Calculations on SrTaNb2C6 (Cm) with PET-MAD-S 1.6 (machine-learned potential) yield a formation energy of -0.05 eV per atom.